Relaxed structures from a DFT study of interstitial O near the interface of Al2O3 on Al0.25Ga0.75N(0001)

They can include metastable forms and reference structures, such as a clean host or a free molecule. Learned potentials proposed many of the starting structures, and made any amorphous part.

A periodic cell (Al71Ga56H4N75O80, charge -2), relaxed in r2SCAN:
286
Lattice="11.4785 0 0 -0.4415 11.47 0 -0.3357 -0.4538 23.5157" pbc="T T T"
N 3.481 0.879 0.025
N 5.564 3.178 0.054
N 10.955 4.779 0.101
N 7.841 5.483 0.068
N 0.79 10.09 0.072
N 0.347 1.667 0.204
N 8.723 2.396 0.166
N 2.51 3.96 0.176
N 4.73 6.294 0.231
N 6.917 8.59 0.189
N 3.942 9.326 0.248
N 6.526 0.164 0.318
N 1.736 7.071 0.285
N 10.035 7.832 0.333
N 9.092 10.919 0.329
Al 5.161 1.456 0.726
Ga 2.171 2.155 0.744
Ga 10.478 3 0.749
Ga 7.339 3.713 0.685
Ga 4.307 4.472 0.763
Ga 1.219 5.244 0.807
Ga 9.575 5.984 0.795
Ga 6.538 6.758 0.78
Al 3.492 7.568 0.84
Ga 0.354 8.343 0.84
Ga 2.56 10.613 0.751
Ga 10.939 11.327 0.801
Al 8.273 0.717 0.882
Ga 8.661 9.086 0.894
Al 5.657 9.83 0.851
N 5.166 1.387 2.676
N 2.146 2.154 2.719
N 10.515 2.963 2.706
N 7.394 3.72 2.689
N 4.311 4.485 2.734
N 6.527 6.793 2.742
N 3.396 7.555 2.735
N 5.658 9.887 2.744
N 2.549 10.661 2.722
N 10.941 11.364 2.749
N 8.235 0.678 2.761
N 1.235 5.299 2.765
N 9.612 6.002 2.757
N 0.393 8.299 2.789
N 8.723 9.084 2.814
Al 6.498 0.178 3.338
Al 3.44 0.922 3.34
Ga 8.733 2.471 3.349
Ga 5.633 3.19 3.319
Ga 2.545 3.968 3.341
Ga 4.753 6.278 3.349
Ga 3.866 9.357 3.343
Ga 0.361 1.688 3.359
Ga 10.95 4.739 3.381
Ga 7.833 5.496 3.355
Al 1.683 7.039 3.373
Ga 10.069 7.797 3.373
Ga 6.95 8.573 3.402
Ga 0.805 10.107 3.391
Ga 9.159 10.884 3.39
N 6.525 0.171 5.236
N 3.407 0.89 5.255
N 0.316 1.716 5.315
N 8.79 2.471 5.306
N 5.649 3.209 5.279
N 2.546 3.971 5.294
N 10.932 4.698 5.34
N 7.817 5.537 5.309
N 4.801 6.309 5.31
N 1.671 7.031 5.272
N 10.04 7.829 5.326
N 3.843 9.381 5.295
N 0.83 10.12 5.339
N 9.177 10.831 5.342
N 6.994 8.554 5.353
Ga 8.291 0.676 5.92
Ga 5.179 1.423 5.9
Al 10.509 2.951 5.95
Ga 7.422 3.727 5.917
Ga 4.321 4.502 5.893
Ga 9.61 6.018 5.923
Al 6.537 6.797 5.91
Ga 3.436 7.575 5.919
Ga 0.352 8.319 5.936
Al 8.741 9.077 5.926
Ga 5.637 9.859 5.912
Al 2.557 10.626 5.924
Ga -0.083 -0.087 5.963
Ga 2.103 2.19 5.95
Ga 1.229 5.25 5.953
N 5.171 1.438 7.841
N 4.275 4.492 7.832
N 6.55 6.796 7.796
N 8.765 9.088 7.817
N 2.581 10.603 7.818
N -0.042 -0.051 7.917
N 8.302 0.703 7.87
N 2.07 2.234 7.922
N 10.509 2.898 7.854
N 7.455 3.693 7.864
N 1.262 5.225 7.921
N 9.628 6.003 7.86
N 3.447 7.62 7.87
N 0.358 8.31 7.881
N 5.597 9.863 7.854
Ga 5.641 3.228 8.435
Ga 4.774 6.292 8.423
Ga 6.976 8.608 8.442
Ga 6.518 0.185 8.488
Ga 3.405 0.923 8.519
Al 8.763 2.443 8.47
Al 2.577 3.975 8.502
Ga 10.921 4.712 8.512
Ga 7.855 5.511 8.485
Ga 1.692 7.048 8.516
Ga 10.069 7.782 8.511
Al 3.867 9.377 8.477
Ga 0.825 10.09 8.537
Ga 9.206 10.876 8.492
Al 0.347 1.693 8.551
N 5.621 3.264 10.349
N 4.794 6.272 10.338
N 6.495 0.188 10.424
N 8.793 2.458 10.351
N 2.655 4.004 10.414
N 7.836 5.521 10.432
N 10.075 7.741 10.448
N 6.957 8.686 10.371
N 3.872 9.421 10.371
N 9.232 10.87 10.428
N 3.378 0.894 10.468
N 0.326 1.695 10.49
N 10.892 4.682 10.462
N 1.715 7.039 10.477
N 0.87 10.046 10.49
Ga 7.408 3.698 10.944
Ga 5.162 1.493 11.039
Al 4.407 4.545 10.986
Ga 1.236 5.227 10.954
Ga 6.532 6.854 10.979
Ga 3.518 7.598 10.981
Ga 8.769 9.095 11.006
Al 5.621 9.908 10.98
Ga -0.04 -0.162 11.143
Ga 8.296 0.67 11.057
Ga 2.123 2.242 11.117
Al 10.473 2.928 11.065
Al 2.565 10.616 11.126
Ga 9.575 5.983 11.194
Ga 0.353 8.256 11.151
H 8.348 0.64 12.589
O 4.784 4.702 12.731
O 0.932 5.152 12.748
O 6.689 7.348 12.734
O 5.39 9.934 12.721
O 4.893 1.823 12.809
O 7.328 3.335 12.765
O 3.973 7.476 12.759
O 9.118 8.959 12.821
O 10.377 2.993 12.89
O -0.227 10.81 12.936
O 2.603 10.815 12.921
O 1.827 2.549 12.968
O 9.09 6.052 13.037
O 0.224 7.949 13.019
Al 5.612 3.223 13.613
Al 8.245 7.631 13.588
Al 0.454 3.683 13.71
Al 5.377 8.312 13.704
Al 8.735 2.843 13.754
Al 4.093 6.006 13.773
Al 4.21 10.803 13.785
Al 10.663 9.298 13.886
Al 0.797 6.513 13.994
Al 1.595 -0.223 14.171
Al 2.757 2.456 14.503
O 2.51 5.997 14.518
O 8.639 1.273 14.629
O 4.156 3.511 14.828
O -0.299 5.085 14.765
O 6.992 8.576 14.764
O 4.261 9.339 14.837
O 5.501 0.39 14.901
Al 9.362 5.637 14.854
O 5.184 6.791 14.886
O 0.342 0.867 14.977
O 9.517 7.505 15.001
O 2.971 0.776 15.096
O 6.633 2.904 15.127
O 8.965 3.918 15.085
O 0.714 9.789 15.071
O 9.47 10.18 15.084
Al 10.114 0.438 15.25
O 1.298 3.166 15.337
Al 7.003 1.097 15.476
O 0.688 7.249 15.627
O 7.562 5.84 15.681
Al 8.001 9.568 15.848
Al 6.529 7.25 16.034
Al 7.481 4.112 16.234
Al 2.272 6.413 16.226
Al 4.468 0.775 16.38
O 7.276 11.032 16.433
Al 0.564 1.857 16.536
Al 4.454 3.894 16.541
Al -0.073 4.834 16.541
Al 0.938 8.821 16.526
Al 4.061 9.057 16.538
O 10.293 1.198 16.805
O 2.635 8.075 16.811
O 9.886 5.732 16.88
Al 9.623 7.5 16.89
O 3.505 5.286 17.023
O 7.991 8.222 17.014
O 6.131 1.343 17.09
O 3.823 2.334 17.145
O 5.345 7.985 17.236
O 5.982 4.368 17.312
O 10.772 8.781 17.306
O 3.959 10.674 17.316
O -0.213 3.323 17.443
O 1.215 5.544 17.401
O 8.546 3.735 17.688
Al 9.614 2.368 17.931
Al 7.153 0.293 17.964
O 1.496 1.309 17.976
O 1.536 9.762 18.339
Al 9.083 5.259 18.617
O 8.471 1.126 18.679
Al 2.632 5.334 18.661
Al 3.353 2.283 18.861
O 9.702 7.076 18.916
Al 5.003 7.544 18.933
Al 1.537 -0.117 19.04
Al 10.307 9.267 18.951
O 2.149 3.638 19.137
Al 5.822 4.569 19.118
O 5.911 10.683 19.103
O 8.687 10.02 19.233
Al 4.088 10.571 19.216
O -0.634 10.961 19.191
Al 0.326 3.329 19.296
O 4.503 5.887 19.277
O 3.748 8.75 19.334
O 3.404 0.537 19.46
O 10.557 2.077 19.459
O 10.693 4.815 19.489
O 1.656 6.651 19.476
Al 1.923 8.426 19.523
Al 9.842 0.409 19.573
O 4.854 3.117 19.579
O 7.508 5.118 19.602
Al -0.186 6.597 19.745
Al 7.107 9.539 19.687
O 6.456 7.958 19.8
O 0.064 8.468 20.001
O 1.567 -0.329 21.018
O 0.554 3.458 21.202
O 3.985 10.557 21.214
O 9.288 0.529 21.303
O 6.7 1.978 21.286
O 3.38 2.199 21.434
Al 5.209 2.847 21.43
O 5.767 4.691 21.408
O 2.948 5.056 21.414
O 2.022 8.636 21.363
Al 3.16 0.378 21.54
O 8.929 3.754 21.47
Al 7.573 5.04 21.511
O 10.787 6.261 21.477
O 7.211 9.649 21.472
O 8 6.835 21.62
O 4.804 7.551 21.62
Al 0.448 9.536 21.624
Al 10.606 4.427 21.678
Al 6.595 7.972 21.746
O 9.99 9.197 21.674
Al 8.328 2.033 21.782
Al 2.225 3.557 21.8
Al 4.406 5.806 21.843
Al 3.658 8.928 21.878
Al 9.61 7.454 22.017
Al 8.709 10.386 22.017
H 0.021 1.196 22.698
H 6.211 -0.303 22.807
H 1.396 6.611 22.778

A periodic cell (Al71Ga56H4N75O80, charge -2), relaxed in r2SCAN:
286
Lattice="11.4785 0 0 -0.4415 11.47 0 -0.3357 -0.4538 23.5157" pbc="T T T"
N 3.536 0.909 0.066
N 5.626 3.183 0.096
N 2.551 4.007 0.144
N 10.986 4.803 0.061
N 7.888 5.497 0.086
N 0.387 1.697 0.214
N 8.765 2.391 0.16
N 4.742 6.285 0.23
N 6.965 8.581 0.182
N 3.97 9.327 0.223
N 0.833 10.143 0.152
N 6.567 0.161 0.312
N 1.763 7.095 0.266
N 10.103 7.851 0.26
N 9.158 10.904 0.307
Al 5.216 1.466 0.749
Ga 2.212 2.189 0.738
Ga 10.511 3.032 0.723
Ga 7.397 3.721 0.692
Ga 4.347 4.465 0.775
Ga 1.236 5.267 0.778
Ga 9.625 6.011 0.764
Ga 6.572 6.757 0.777
Al 3.514 7.58 0.829
Ga 0.39 8.367 0.84
Al 5.691 9.825 0.823
Ga 2.627 10.639 0.774
Ga 10.971 11.372 0.837
Al 8.321 0.705 0.858
Ga 8.716 9.071 0.863
N 8.262 0.679 2.747
N 5.197 1.396 2.693
N 2.171 2.175 2.719
N 10.536 2.982 2.696
N 7.424 3.729 2.7
N 4.332 4.493 2.742
N 1.255 5.315 2.748
N 9.638 6.025 2.741
N 6.542 6.799 2.74
N 3.414 7.566 2.727
N 5.68 9.893 2.727
N 2.581 10.676 2.74
N 0.413 8.316 2.789
N 8.75 9.089 2.795
N 10.96 11.387 2.774
Al 6.523 0.181 3.33
Al 3.464 0.94 3.344
Ga 8.758 2.475 3.34
Ga 5.66 3.2 3.321
Ga 2.56 3.987 3.339
Ga 7.86 5.509 3.343
Ga 4.768 6.288 3.344
Ga 3.893 9.366 3.343
Ga 0.38 1.716 3.358
Ga 10.967 4.758 3.365
Al 1.699 7.052 3.363
Ga 10.09 7.809 3.37
Ga 6.972 8.583 3.384
Ga 0.829 10.124 3.389
Ga 9.176 10.888 3.386
N 6.529 0.179 5.236
N 3.414 0.905 5.262
N 0.32 1.733 5.318
N 8.793 2.478 5.307
N 5.652 3.219 5.285
N 2.549 3.986 5.296
N 10.935 4.712 5.33
N 7.822 5.55 5.304
N 4.802 6.32 5.308
N 1.674 7.042 5.265
N 10.042 7.842 5.324
N 6.996 8.567 5.343
N 3.85 9.391 5.298
N 0.836 10.133 5.34
N 9.176 10.841 5.342
Ga 8.289 0.685 5.92
Ga 5.186 1.433 5.903
Ga 2.107 2.204 5.946
Al 10.509 2.968 5.943
Ga 7.424 3.739 5.91
Ga 4.324 4.513 5.891
Ga 1.227 5.262 5.946
Ga 9.614 6.028 5.914
Al 6.537 6.81 5.899
Ga 3.436 7.586 5.913
Ga 0.355 8.331 5.926
Al 8.738 9.086 5.919
Ga 5.641 9.87 5.914
Al 2.561 10.638 5.923
Ga -0.083 -0.075 5.95
N 4.263 4.503 7.835
N 6.531 6.811 7.788
N 8.745 9.098 7.812
N 2.569 10.615 7.823
N -0.061 -0.04 7.908
N 8.275 0.714 7.879
N 5.158 1.448 7.855
N 2.057 2.244 7.923
N 10.492 2.916 7.851
N 7.435 3.704 7.864
N 1.248 5.234 7.917
N 9.617 6.011 7.854
N 3.43 7.63 7.864
N 0.345 8.319 7.872
N 5.579 9.88 7.864
Ga 5.622 3.241 8.441
Ga 4.755 6.307 8.419
Ga 6.955 8.62 8.44
Ga 6.493 0.195 8.516
Ga 3.388 0.933 8.515
Al 0.326 1.706 8.531
Al 8.746 2.457 8.461
Al 2.563 3.987 8.497
Ga 10.911 4.728 8.518
Ga 7.839 5.526 8.466
Ga 1.675 7.057 8.509
Ga 10.053 7.793 8.495
Al 3.849 9.38 8.481
Ga 0.805 10.098 8.524
Ga 9.185 10.887 8.477
N 8.766 2.472 10.343
N 4.756 6.288 10.334
N 5.585 3.273 10.373
N 2.631 4.008 10.409
N 7.801 5.533 10.408
N 10.041 7.756 10.428
N 6.917 8.699 10.369
N 3.834 9.415 10.38
N 9.189 10.883 10.412
N 6.438 0.204 10.485
N 3.342 0.908 10.48
N 0.288 1.708 10.467
N 10.873 4.703 10.482
N 1.681 7.043 10.465
N 0.834 10.055 10.477
Ga 7.388 3.716 10.923
Al 4.372 4.572 10.998
Ga 1.218 5.236 10.968
Ga 6.494 6.859 10.965
Ga 3.471 7.589 11.008
Ga 8.73 9.102 10.98
Al 5.574 9.898 11.012
Ga -0.083 -0.149 11.112
Ga 8.271 0.687 11.054
Ga 5.094 1.524 11.053
Ga 2.058 2.259 11.084
Al 10.447 2.944 11.062
Ga 0.319 8.257 11.136
Al 2.527 10.615 11.112
Ga 9.533 6.006 11.187
H 8.344 0.683 12.586
O 7.297 3.32 12.742
O 4.746 4.758 12.742
O 6.593 7.327 12.722
O 5.289 9.852 12.748
O 1.106 5.112 12.781
O 3.818 7.409 12.809
O 9.04 8.95 12.793
O 4.673 2.044 12.857
O 10.371 2.977 12.873
O -0.298 10.845 12.904
O 2.563 10.833 12.904
O 1.814 2.487 12.989
O 8.984 6.056 12.993
O 0.17 7.923 12.993
Al 5.658 3.38 13.632
Al 8.156 7.621 13.576
Al 8.726 2.796 13.729
Al 5.281 8.22 13.72
Al 0.45 3.675 13.755
Al 10.582 9.304 13.819
Al 4.115 10.663 13.844
Al 3.938 5.951 13.873
Al 3.252 2.243 14.006
Al 0.773 6.477 14
Al 1.517 -0.158 14.139
O 8.607 1.239 14.62
O -0.413 5.165 14.623
O 5.446 0.358 14.826
O 4.11 3.598 14.836
Al 9.283 5.627 14.82
O 2.433 5.974 14.771
O 6.898 8.55 14.752
O 5.104 6.741 14.899
O 4.126 9.234 14.877
O 2.978 0.792 15.018
O 0.304 0.873 15.004
O 8.919 3.883 15.043
O 9.409 7.507 14.977
O 0.663 9.805 14.964
O 9.411 10.163 15.043
O 6.6 2.853 15.087
Al 10.074 0.412 15.27
Al 6.962 1.041 15.447
O 0.91 3.329 15.476
O 7.451 5.789 15.575
O 0.563 7.228 15.577
Al 7.958 9.51 15.831
Al 6.462 7.212 16.025
Al 7.423 4.077 16.184
Al 0.749 8.752 16.317
Al 4.421 0.767 16.371
Al -0.167 4.661 16.42
O 7.216 10.98 16.41
Al 2.036 6.372 16.512
Al 0.488 1.87 16.564
Al 4.248 3.945 16.582
Al 3.914 9.001 16.588
O 9.734 5.616 16.746
O 10.234 1.137 16.837
Al 9.562 7.419 16.887
O 6.081 1.298 17.047
O 2.378 8.158 16.965
O 7.906 8.151 16.989
O 3.78 2.319 17.149
O 5.873 4.385 17.225
O 5.229 7.927 17.228
O 10.681 8.836 17.206
O 3.231 5.21 17.315
O 3.865 10.657 17.275
O -0.339 3.274 17.539
O 0.703 5.73 17.549
O 8.427 3.64 17.666
Al 7.063 0.229 17.955
O 1.409 1.319 18.028
Al 9.537 2.302 17.972
Al 9.07 5.179 18.555
O 8.407 1.03 18.69
O 9.677 6.955 18.75
Al 3.401 2.31 18.875
Al 10.325 9.212 18.912
O 1.954 10.003 18.912
Al 5.927 4.513 19.028
Al 5.092 7.533 18.96
O 5.805 10.615 19.078
Al 1.529 0.01 19.233
O 2.154 3.57 19.231
Al 2.965 5.223 19.233
O 8.697 9.972 19.214
Al 3.793 10.489 19.2
O -0.589 10.879 19.249
Al 0.303 3.231 19.293
O 4.72 5.859 19.336
Al -0.036 6.422 19.33
O 10.504 1.988 19.5
O 10.62 4.696 19.52
O 1.858 6.55 19.538
O 3.808 8.604 19.469
Al 9.827 0.318 19.551
O 3.418 0.684 19.57
O 4.883 3.168 19.576
O 7.54 5.067 19.591
O 0.142 8.248 19.605
Al 1.949 8.344 19.58
Al 7.082 9.579 19.697
O 6.54 7.954 19.808
O 1.531 -0.144 21.189
O 0.58 3.426 21.206
O 3.106 4.993 21.215
O 3.909 10.539 21.214
O 9.309 0.482 21.298
O 6.733 1.948 21.285
O 10.906 6.247 21.345
O 1.933 8.638 21.417
O 3.486 2.251 21.534
Al 5.275 2.857 21.467
O 8.949 3.734 21.484
O 5.844 4.658 21.5
Al 7.632 5.027 21.514
O 7.291 9.63 21.479
Al 3.219 0.443 21.582
Al 10.635 4.457 21.574
O 8.095 6.82 21.598
O 10.169 9.196 21.572
O 4.864 7.53 21.651
Al 6.674 7.951 21.735
Al 8.37 2.007 21.767
Al 2.261 3.549 21.764
Al 3.647 8.891 21.822
Al 0.523 9.695 21.767
Al 4.509 5.789 21.866
Al 9.757 7.415 21.913
Al 8.81 10.342 21.995
H 0.072 1.207 22.708
H 6.243 -0.288 22.801
H 1.371 6.669 22.76

A periodic cell (Al71Ga56H4N75O80), relaxed in r2SCAN:
286
Lattice="11.4785 0 0 -0.4415 11.47 0 -0.3357 -0.4538 23.5157" pbc="T T T"
N 3.491 0.875 0.021
N 5.573 3.168 0.046
N 2.527 3.989 0.13
N 10.946 4.782 0.109
N 7.837 5.482 0.075
N 0.797 10.082 0.064
N 0.352 1.672 0.196
N 8.718 2.387 0.161
N 4.706 6.282 0.203
N 6.915 8.581 0.187
N 6.533 0.156 0.317
N 1.733 7.074 0.276
N 10.036 7.833 0.325
N 3.946 9.323 0.256
N 9.106 10.907 0.337
Al 5.172 1.449 0.732
Ga 2.178 2.168 0.725
Ga 10.472 2.997 0.748
Ga 7.344 3.708 0.696
Ga 4.319 4.457 0.77
Ga 1.215 5.246 0.8
Ga 9.57 5.988 0.806
Ga 6.532 6.754 0.783
Al 3.484 7.567 0.844
Ga 0.35 8.343 0.849
Ga 2.562 10.615 0.762
Ga 10.95 11.331 0.804
Al 8.279 0.71 0.886
Ga 8.662 9.077 0.902
Al 5.664 9.829 0.859
N 5.171 1.39 2.676
N 2.152 2.165 2.699
N 10.513 2.966 2.703
N 7.395 3.723 2.692
N 4.315 4.488 2.728
N 6.521 6.796 2.737
N 3.398 7.558 2.731
N 5.661 9.892 2.746
N 2.551 10.668 2.722
N 10.946 11.37 2.748
N 8.237 0.68 2.763
N 1.238 5.302 2.753
N 9.61 6.01 2.76
N 0.392 8.306 2.79
N 8.722 9.087 2.818
Al 6.501 0.182 3.344
Al 3.443 0.932 3.336
Ga 5.636 3.191 3.323
Ga 2.547 3.974 3.336
Ga 3.87 9.365 3.343
Ga 0.365 1.697 3.35
Ga 8.734 2.473 3.354
Ga 10.948 4.744 3.372
Ga 7.83 5.5 3.356
Ga 4.752 6.281 3.351
Al 1.682 7.044 3.368
Ga 10.068 7.804 3.377
Ga 6.949 8.578 3.406
Ga 0.807 10.116 3.392
Ga 9.161 10.89 3.389
N 6.524 0.184 5.246
N 3.411 0.906 5.252
N 0.318 1.73 5.309
N 8.786 2.48 5.314
N 5.648 3.218 5.282
N 2.549 3.98 5.288
N 10.93 4.709 5.329
N 7.815 5.548 5.31
N 4.803 6.318 5.308
N 1.671 7.041 5.264
N 10.039 7.843 5.327
N 3.848 9.397 5.293
N 0.832 10.136 5.339
N 9.175 10.846 5.342
N 6.993 8.568 5.358
Ga 8.288 0.686 5.928
Ga 5.18 1.435 5.907
Ga 2.104 2.2 5.942
Al 10.508 2.965 5.941
Ga 7.418 3.739 5.915
Ga 4.322 4.511 5.888
Ga 1.227 5.257 5.933
Ga 9.612 6.029 5.91
Al 6.537 6.811 5.907
Ga 3.438 7.59 5.9
Ga 0.353 8.334 5.923
Al 8.741 9.093 5.922
Ga 5.638 9.875 5.919
Al 2.561 10.642 5.918
Ga -0.086 -0.072 5.952
N 4.276 4.507 7.831
N 6.55 6.819 7.797
N 3.453 7.643 7.846
N 8.768 9.114 7.817
N 2.59 10.629 7.816
N -0.051 -0.029 7.91
N 8.293 0.718 7.893
N 5.171 1.459 7.861
N 2.07 2.246 7.922
N 10.505 2.919 7.851
N 7.446 3.711 7.87
N 1.259 5.232 7.899
N 9.631 6.02 7.851
N 0.363 8.333 7.869
N 5.6 9.889 7.872
Ga 5.636 3.251 8.444
Ga 4.766 6.315 8.399
Ga 6.983 8.632 8.436
Ga 6.509 0.208 8.516
Ga 3.405 0.943 8.518
Al 0.341 1.712 8.532
Al 8.759 2.466 8.46
Al 2.575 3.991 8.483
Ga 10.925 4.733 8.496
Ga 7.858 5.531 8.461
Ga 1.702 7.055 8.462
Ga 10.072 7.803 8.481
Al 3.867 9.392 8.473
Ga 0.828 10.122 8.503
Ga 9.207 10.897 8.497
N 8.788 2.492 10.344
N 4.78 6.301 10.314
N 5.613 3.294 10.382
N 2.65 4.022 10.399
N 7.838 5.548 10.417
N 1.731 7.036 10.404
N 10.09 7.772 10.425
N 6.977 8.712 10.375
N 3.87 9.433 10.376
N 6.469 0.224 10.492
N 3.374 0.93 10.492
N 0.314 1.72 10.479
N 10.892 4.714 10.467
N 0.881 10.1 10.455
N 9.234 10.9 10.455
Ga 7.414 3.732 10.925
Ga 1.239 5.251 10.926
Ga 6.513 6.872 10.912
Al 10.469 2.958 11.05
Al 4.386 4.592 10.98
Ga 3.497 7.606 10.977
Ga 0.406 8.293 11.025
Ga 8.798 9.115 11.002
Al 5.62 9.908 10.985
Ga -0.024 -0.133 11.14
Ga 8.298 0.71 11.051
Ga 5.123 1.547 11.059
Ga 2.085 2.278 11.078
Al 2.572 10.635 11.12
Ga 9.572 6.023 11.151
H 8.364 0.784 12.587
O 4.718 4.795 12.733
O 6.598 7.3 12.689
O 5.392 9.834 12.728
O 7.337 3.388 12.769
O 1.046 5.136 12.751
O 3.852 7.44 12.782
O 9.17 8.911 12.843
O 4.712 2.095 12.874
O 10.389 2.998 12.874
O 0.48 8.054 12.852
O 2.655 10.85 12.922
O 1.846 2.543 12.988
O 9.054 6.123 13.039
O -0.167 10.855 12.955
Al 8.139 7.633 13.476
Al 5.683 3.447 13.625
Al 8.757 2.767 13.72
Al 0.464 3.682 13.723
Al 5.31 8.2 13.681
Al 3.883 5.992 13.841
Al 10.782 9.329 13.833
Al 4.221 10.65 13.8
Al 0.649 6.538 13.855
Al 3.287 2.3 13.997
Al 1.639 -0.147 14.209
O 8.648 1.218 14.632
O 11.04 5.24 14.637
O 2.289 6.222 14.691
O 7.032 8.472 14.742
O 5.492 0.359 14.801
O 4.09 3.7 14.842
Al 9.247 5.534 14.809
O 10.898 7.772 14.848
O 5.094 6.718 14.895
O 4.266 9.243 14.858
O 0.375 0.874 15.023
O 3.03 0.867 15.033
O 6.59 2.875 15.102
O 8.962 3.818 15.089
O 9.52 10.133 15.096
O 9.543 7.389 15.202
O 0.877 9.848 15.155
Al 10.143 0.403 15.272
Al 6.998 1.038 15.419
O 0.889 3.368 15.449
O 7.507 5.769 15.527
Al 8.047 9.481 15.852
Al 6.492 7.172 16.006
Al 7.441 4.05 16.224
Al 4.464 0.764 16.339
Al -0.146 4.693 16.388
O 7.259 10.937 16.388
Al 2.261 6.346 16.46
Al 3.982 9.001 16.547
Al 0.536 1.914 16.551
Al 4.316 3.912 16.598
O 2.445 8.097 16.744
O 10.298 1.197 16.814
Al 0.936 9.149 16.757
O 9.692 5.585 16.93
O 6.134 1.28 17.025
O 0.678 6.073 17.004
O 7.972 8.101 17.002
O 3.828 2.301 17.136
Al 9.62 7.368 17.133
O 5.277 7.909 17.202
O 5.905 4.428 17.259
O 3.24 5.149 17.318
O 10.765 8.75 17.35
O 3.907 10.649 17.268
O -0.263 3.346 17.572
O 8.424 3.598 17.708
Al 7.148 0.224 17.908
O 1.496 1.318 17.998
Al 9.582 2.308 17.962
O 1.534 9.806 18.374
Al 9.054 5.115 18.619
O 8.456 1.036 18.66
Al 3.271 2.234 18.814
Al 5.049 7.561 18.932
O 9.705 7.059 18.952
Al 10.293 9.228 19.024
Al 1.516 -0.083 19.113
Al 5.867 4.527 19.087
O 5.879 10.653 19.066
O 2.089 3.576 19.211
O 3.725 8.716 19.242
O 8.674 9.984 19.224
Al 4.062 10.554 19.194
O -0.641 10.927 19.226
Al 2.902 5.212 19.257
O 4.632 5.903 19.334
Al 0.264 3.3 19.35
O 1.681 6.553 19.396
O 3.393 0.52 19.461
O 10.511 2.027 19.51
O 4.777 3.169 19.549
Al 1.93 8.36 19.523
Al 9.814 0.359 19.592
O 10.637 4.782 19.554
O 7.511 5.077 19.605
Al -0.176 6.535 19.718
Al 7.092 9.569 19.721
O 6.482 7.975 19.799
O 0.113 8.409 19.975
O 1.583 -0.352 21.031
O 6.696 1.967 21.233
O 0.539 3.461 21.235
O 3.022 5.016 21.186
O 3.978 10.518 21.182
O 9.262 0.498 21.311
O 2.046 8.584 21.348
O 3.396 2.183 21.44
Al 5.212 2.83 21.436
O 5.774 4.657 21.434
O 8.916 3.741 21.486
Al 7.573 5.021 21.541
O 10.823 6.263 21.478
O 7.211 9.65 21.493
Al 3.181 0.361 21.557
O 8.007 6.819 21.61
O 4.808 7.545 21.6
O 10.005 9.18 21.621
Al 0.472 9.507 21.636
Al 10.586 4.432 21.698
Al 8.315 2.015 21.781
Al 2.228 3.528 21.766
Al 4.449 5.798 21.848
Al 6.61 7.965 21.756
Al 3.666 8.914 21.907
Al 9.622 7.436 22.011
Al 8.722 10.365 22.037
H 0.015 1.2 22.69
H 6.225 -0.311 22.806
H 1.361 6.641 22.771
